Simulation summary

compound & system & functional & theoretical smallest direct gap [eV] & experimental value \\
\hline
cinnabar-type mercuric selenide & +2.25% biaxial strain parallel to (0001) & GGA-PBE & 0.803 & unstrained HgSe (F-43m): band gap 0.0 eV (zero-gap material) \\